Computed values

LAK on r2SCAN geometries predicts that ZnO (P63mc) at a doping level of 1.2×10²¹ cm⁻³ (2.78% substitution of Zn by Mn) (periodic neutral impurities, r2SCAN lattice of the undoped host, spin-orbit coupling neglected) (remark: not checked against measurements) has a M<sub>rms</sub>·V<sub>cell</sub> for dopant scattering of electrons (q = 0.60 Å⁻¹, states 1.05 eV from E<sub>c</sub>) of 23 eV Å³. r2SCAN predicts that F-43m CdTe containing 4.5×10²⁰ cm⁻³ of I_Te defects (3.12% of Te sites) (ordered neutral dopants, r2SCAN+rVV10 lattice parameters of the pristine host, spin-orbit coupling neglected) (remark: not checked against measurements) has a M<sub>rms</sub>·V<sub>cell</sub> for dopant scattering of electrons (q = 0.48 Å⁻¹, states 1.21 eV from E<sub>c</sub>) of 9 eV Å³. LAK on r2SCAN geometries gives heavily doped β-Ga<sub>2</sub>O<sub>3</sub> (C2/m) in which Lu occupies 1.67% of the Ga positions (N_Lu = 6.3×10²⁰ cm⁻³) (periodic neutral impurity centers, 6 O in the first coordination shell, pristine r2SCAN lattice vectors, non-SOC calculation) (remark: not checked against measurements) a M<sub>rms</sub>·V<sub>cell</sub> for dopant scattering of electrons (q = 0.56 Å⁻¹, states 0.92 eV from E<sub>c</sub>) of 25 eV Å³. r2SCAN predicts that F-43m AlAs containing 6.8×10²⁰ cm⁻³ of S_As defects (3.12% of As sites) (periodic neutral impurities, r2SCAN lattice of the undoped host, spin-orbit coupling neglected) (remark: not checked against measurements) has a M<sub>rms</sub>·V<sub>cell</sub> for dopant scattering of electrons (q = 1.11 Å⁻¹, states 0.00 eV from E<sub>c</sub>) of 37 eV Å³.